With HSE06, we obtain for a pair made of substitutional tin and interstitial carbon in Si (charge -1, spin 1/2, about Cs symmetry, nucleus: Sn with 4 Si at 2.55 to 2.63 Å, part of the defect, 3.24 Å from the atom with the most spin) (remark: probably depends on the cell's size; the isotropic part lacks core polarization) a tin-119 hyperfine tensor eigenvalue with the smallest absolute value of -478 MHz, an intermediate-magnitude principal value of the ¹¹⁹Sn hyperfine tensor of -534 MHz and a tin-119 hyperfine tensor eigenvalue with the largest absolute value of -568 MHz.
Calculations on titanium replacing tin in rutile SnO2 (P4_2/mnm) (charge +1, spin 1/2, about C2v symmetry, nucleus: Sn with 6 O at 2.05 to 2.09 Å, 4.83 Å from the atom with the most spin, mean of 4 alike) with HSE06 (remark: the isotropic part lacks core polarization) yield a tin-119 hyperfine tensor eigenvalue with the smallest absolute value of 12.2 MHz, an intermediate-magnitude principal value of the ¹¹⁹Sn hyperfine tensor of 14.2 MHz and a tin-119 hyperfine tensor eigenvalue with the largest absolute value of 14.3 MHz.